Calculated properties

With r²SCAN, we obtain for an O atom (bonded to 2 In and 1 Zn; 3.47 Å from the defect) at interstitial H (charge +1; as a hydroxyl; nearest metals Ga at 2.4 Å, Ga at 2.5 Å, In at 2.7 Å, Ga at 2.8 Å and In at 3.5 Å) in low-density non-crystalline InGaZnO4 (mass density 5.53 g/cm³) (remark: not checked against measurements; a learned potential made the glass; without the cell's charged background, about 0.2 eV higher per unit of positive charge; with the core hole its sign may differ) an initial-state O 1s binding energy relative to the average for oxygen in the defect-free film of -0.01 eV and an initial-state contribution to the O 1s binding energy shift, referenced to the same atom with no defect present of 0.13 eV.